Calculations on the (110) surface of KAg3S2 (Fd-3m) with r2SCAN+rVV10 (remark: perhaps lowered by a distortion) yield a specific surface energy of 0.4 J m-2.
With r2SCAN, we obtain for a Cr2Nb4Si5(010) slab (Ibam) a specific surface energy of 2.1 J m-2.
With r2SCAN+rVV10, we obtain for an As2Pt2Sr(001) slab (P21/c) a specific surface energy of 0.9 J m-2.
Calculations on a Ca3Ni4Si4(103) slab (Immm) (NM calculation) with r2SCAN yield a specific surface energy of 1.2 J m-2.
With r2SCAN, we obtain for the (21-30) surface of Hf6NiBi2 (P-62m) (no spin) a specific surface energy of 1.5 J m-2.
With r2SCAN+rVV10, we obtain for a strontium selenate(112) slab (I41/a) a specific surface energy of 0.7 J m-2.
With r2SCAN, we obtain for a NSi3Ti5(11-22) slab (P63/mcm) a specific surface energy of 2.1 J m-2.
Calculations on a calcium plumbate(111) slab (Pbam) with r2SCAN+rVV10 yield a specific surface energy of 1.2 J m-2.